Crystal; Symmetry; Theory; Result
NbTi2O6; P-31m, No. 162; r²SCAN; "minimum principal-axis plasma energy ħω_p,min 1.45 eV; second-highest principal plasma energy divided by the highest 0.61; solar absorptivity of a planar surface 76 %; light transmittance τv of a layer of thickness 10 nm under daylight illumination 94 %; −ε′/ε″ (633 nm) 0.00; R(633 nm) 10 %"
BaCd; Pm-3m; r²SCAN; "modulus of rigidity (G) 14 GPa; Young's modulus of elasticity 34 GPa"
RhCa3C4; Immm, No. 71; r²SCAN; calculated energy band gap 0.00 eV
CsK2ScP2O8; P-3m1, No. 164; r2SCAN, of the electrons alone, at long wavelengths; "birefringence 0.037; refractive index (RI) 1.687"
InZnGeAs3; Cm, No. 8; r2SCAN+rVV10; average volume per atom 24.1 Å³/atom
K2PdAs2; Cmcm; r²SCAN; "modulus of rigidity (G) 12 GPa; Young's modulus of elasticity 32 GPa"
LiLa2Ni4Ge3; P-4m2; r²SCAN; "Drude plasma frequency calculated with r2SCAN 3.55 eV; r2SCAN resistivity of a square wire of width 8 nm at room temperature 68.5 micro-ohm cm; r2SCAN electron-phonon resistivity at 77 K in the Ziman approximation 12.57 micro-ohm cm; Drude mean free time of electrons at room temperature from the r2SCAN functional 5.9 fs; temperature coefficient of resistivity (TCR) due to electron-phonon scattering at room temperature, calculated with r2SCAN 0.351 % per K; ρ_max/ρ_min over crystal directions 1.74"
TmIr2P2; P4/nmm; r²SCAN; "Drude plasma frequency calculated with r2SCAN 3.84 eV; r2SCAN resistivity of a square wire of width 8 nm at room temperature 55.3 micro-ohm cm; r2SCAN electron-phonon resistivity at 77 K in the Ziman approximation 6.64 micro-ohm cm; Drude mean free time of electrons at room temperature from the r2SCAN functional 7.9 fs; temperature coefficient of resistivity (TCR) due to electron-phonon scattering at room temperature, calculated with r2SCAN 0.374 % per K; resistivity anisotropy ρ_max/ρ_min (r2SCAN) 1.76"
CdAg2SiS4; I-42m, No. 121; DD-RSH-CAM with spin-orbit coupling; calculated lowest direct band-to-band transition energy minus band gap in DD-RSH-CAM 0.18 eV
Nb4BaK3O12; Im-3m, No. 229; r2SCAN+rVV10; "transport spin polarisation Pt (negative for minority spin) 0.00 %; root mean square Fermi velocity 5.27 10⁵ m/s; smallest principal value of the plasma frequency tensor 2.89 eV; ρλ figure of merit 31.0 10⁻¹⁶ Ω m²; product of bulk resistivity and mean free path along the most favourable axis 31.0 10⁻¹⁶ Ω m²; ρλ figure of merit along the least favorable axis 31.0 10⁻¹⁶ Ω m²"
bismuth zinc oxyborate; Pba2, No. 32; HSE06; formation energy from the elements -1.82 eV/atom
SnAlMo3Nb3; R3, No. 146; r2SCAN+rVV10, from the optical spectrum; Drude plasma energy ħω_p 1.98 eV